crystal	space group	system	theory	remark	result
1T-titanium diselenide	-	free-standing 2D crystal, 2 layers	r²SCAN+D3(BJ)-ATM	-	energy of cleavage 0.34 J m⁻²
NbTaLi2O6	R3, #146	-	DFT (LDA)	-	ΔE_mix vs. R3c LiNbO3 and R3c LiTaO3 1.349 meV/atom
AlFeLa2O6	R-3, #148	neutral Fe antisite on the La site, 40-atom cell	B3LYP	not the ground state	calculated largest energy gap near the Fermi level 3.084 eV; calculated energy gap between occupied and unoccupied states 3.084 eV; M_tot per cell 25 μB; maximum local spin moment 4.006 μB
Ge4P2BrCl	-	free-standing 2D crystal	DFT-PBEsol	-	cell length a 3.701 Å; lattice parameter b 4.430 Å; thickness excluding van der Waals radii 8.323 Å